Calculated properties

orthorhombic Cs2SiAs2 [Ibam] | r2SCAN+rVV10 | net magnetic moment 0.00 μB per atom
monoclinic CuFe2Sn2O6(OH)4 [P2_1/c] | PBE0 | net magnetic moment 0.00 μB per atom
Be3Ga2B2S9 [P1] | DFT (r2SCAN) | net magnetic moment 0.00 μB per atom
monoclinic Co4Fe5Ge3O16 [C2] | DFT (r2SCAN) | net magnetic moment 0.86 μB per atom
KNa2BiF6 [R3] | r2SCAN+rVV10 | net magnetic moment 0.00 μB per atom
orthorhombic bromine mononitrate [Cmc2_1] | r2SCAN+D4 | net magnetic moment 0.00 μB per atom
orthorhombic CoWOF6 [Cmc2_1] | DFT-PBE | net magnetic moment 0.00 μB per atom
rhombohedral K2B2S3O13 [R32] | DFT (r2SCAN) | net magnetic moment 0.00 μB per atom
monoclinic Sr-Pt-In compound Sr2Pt2In [C2/c] | DFT (r2SCAN) | net magnetic moment 0.00 μB per atom
orthorhombic uranium boron carbide [Pnma] | DFT (r2SCAN) | net magnetic moment 0.00 μB per atom
orthorhombic NaCoSbO4 [Imma] | r2SCAN+U | net magnetic moment 0.00 μB per atom
AcSbAs [Cmce] | r2SCAN+rVV10 | net magnetic moment 0.00 μB per atom